Computed values

DFT (r2SCAN) run on MgIrB in P6222 finished: per-atom electron population of the occupied Ir(5d) states = 8.1, occupied Ir 5d band centre relative to EF = -3.47 eV, per-atom electron population of the occupied B(2p) states = 2.8, occupied B 2p band centre relative to EF = -4.78 eV
r2SCAN+U run on tetragonal Na₂RaU₂O₇ in #139 finished: per-atom electron population of the occupied U(6d) states = 1.7, U 6d-band center vs. VBM (occupied states) = -3.75 eV, per-atom electron population of the occupied U(5f) states = 2.6, U 5f-band center vs. VBM (occupied states) = -1.51 eV, per-atom electron population of the occupied O(2p) states = 4.8, O 2p-band center vs. VBM (occupied states) = -2.74 eV
r2SCAN+U+rVV10 run on Cs2KCrBr6 in Fm-3m finished: per-atom electron population of the occupied Br(4p) states = 5.6, Br 4p-band center vs. VBM (occupied states) = -1.31 eV
DFT (r2SCAN) run on Ti8PdSi2Bi4 in I-42m finished: per-atom electron population of the occupied Ti(3d) states = 3.0, occupied Ti 3d band centre relative to EF = -1.55 eV, per-atom electron population of the occupied Pd(4d) states = 9.4, occupied Pd 4d band centre relative to EF = -3.10 eV, per-atom electron population of the occupied Si(3p) states = 3.1, occupied Si 3p band centre relative to EF = -3.75 eV
DFT (r2SCAN) run on rhombohedral K₂Ti(IO₃)₆ in #148 finished: per-atom electron population of the occupied K(3p) states = 6.0, K 3p-band center vs. VBM (occupied states) = -10.90 eV, per-atom electron population of the occupied Ti(3d) states = 1.9, Ti 3d-band center vs. VBM (occupied states) = -3.51 eV, per-atom electron population of the occupied I(5p) states = 2.2, I 5p-band center vs. VBM (occupied states) = -5.05 eV
r2SCAN+rVV10 run on orthorhombic Ra₃USe₇ in #44 finished: per-atom electron population of the occupied U(6d) states = 2.4, per-atom electron population of the occupied U(5f) states = 2.9, U 5f-band center vs. VBM (occupied states) = -0.75 eV, per-atom electron population of the occupied Se(4p) states = 4.8, Se 4p-band center vs. VBM (occupied states) = -2.45 eV
r2SCAN+U run on triclinic Ag₂CoPdF₆ in #2 finished: per-atom electron population of the occupied F(2p) states = 5.7, F 2p-band center vs. VBM (occupied states) = -4.45 eV
r2SCAN+rVV10 run on triclinic C₁₉H₁₅FeNO₃ in #2 finished: per-atom electron population of the occupied C(2p) states = 2.8, C 2p-band center vs. VBM (occupied states) = -5.28 eV, per-atom electron population of the occupied O(2p) states = 4.4, O 2p-band center vs. VBM (occupied states) = -4.27 eV
r2SCAN+rVV10 run on barberiite (NH₄BF₄) finished: per-atom electron population of the occupied F(2p) states = 5.6, F 2p-band center vs. VBM (occupied states) = -1.70 eV
DFT (r2SCAN) run on ScAuGe in Pnma finished: per-atom electron population of the occupied Ge(4p) states = 3.4, occupied Ge 4p band centre relative to EF = -3.53 eV
r2SCAN+U run on EuMn2O3 in P-3m1 finished: per-atom electron population of the occupied O(2p) states = 5.1, occupied O 2p band centre relative to EF = -5.10 eV
DFT (r2SCAN) run on tetragonal La₂MgZrO in #123 finished: per-atom electron population of the occupied La(5d) states = 2.5, occupied La 5d band centre relative to EF = -1.29 eV, per-atom electron population of the occupied La(4f) states = 0.1, occupied La 4f band centre relative to EF = -1.41 eV, per-atom electron population of the occupied Zr(4d) states = 2.7, occupied Zr 4d band centre relative to EF = -1.59 eV